DFT results

Formula; Case; Functional; Remark; E(q = -1, Req of q = 0) − E(q = -1, Req of q = -1) [eV]
m-HfO₂; Si substituting for Hf, spin state with total moment 0 μB for defect charge 0 and 1 μB for defect charge -1, metastable form of the defect at charge 0; DD-r2SCAN; "from an extrapolated curve; such values missed their lab check"; 2.92